Calculated properties

| Formula | Space group | Method | Atomic volume [Å3/atom] |
|---|---|---|---|
| TaWAl₆ | Cmmm | GGA-PBEsol | 15 |
| La₅YC₃Se₃ | Cm | HSE | 24 |
| BeHg₃S₄ | P-43m | SevenNet-0 (machine-learned potential) | 23 |
| SrNiSi₃ | I4mm | GGA-PBEsol | 17 |
| ZrPd6Au2 | C2/m | SevenNet-0 (machine-learned potential) | 16 |
| KRb4AuO2Te | P4/mmm | MACE-MPA-0 (machine-learned potential) | 34 |
| ZnHg₃S₂TeSe | Imm2 | r²SCAN | 27 |
| AlIn4P3Sb2 | Imm2 | r²SCAN | 28 |
| MoNi₂Si₂ | P4/mbm | MACE-MPA-0 (machine-learned potential) | 12 |
| Cr₄Sn | I4/m | MACE-MPA-0 (machine-learned potential) | 13 |
| La₃Pt₃Ge | P-1 | r²SCAN | 24 |
| BaSrBi₄O₈ | Cm | r2SCAN+D3(BJ) | 18 |
| SrReSi | P4/nmm | PET-OMat-S (machine-learned potential) | 25 |
| Mn₃CoIr₂Si₆ | C2/m | GGA-PBEsol | 11 |
| Ba2AuSb | Fm-3m | PET-OMat-S (machine-learned potential) | 36 |
| Ti₉Al₃CN₂ | P-3m1 | PET-OMat-S (machine-learned potential) | 14 |